First-principles data

Ce4IrRuFe2Si4 (I-42m) / r2SCAN (remark: doubtful: it includes the strain energy of another functional's geometry) / alloy formation enthalpy from the P-4m2 parent compounds Ce2RuFeSi2 and Ce2IrFeSi2 2.041 meV atom⁻¹